{"compound": "BaLaAuSi3", "space_group": "Fmmm", "method": "r2SCAN", "mean interband ε″ (800–2500 nm)": 17}
{"compound": "Pd₂NiTa", "space_group": "Pmmn", "method": "r2SCAN", "mean interband ε″ (800–2500 nm)": 26}
{"compound": "GaCa₃Si₃", "space_group": "Imm2", "method": "r2SCAN", "mean interband ε″ (800–2500 nm)": 16}
{"compound": "AlNi₃Ta₂", "space_group": "P6₃/mmc", "method": "r2SCAN", "mean interband ε″ (800–2500 nm)": 47}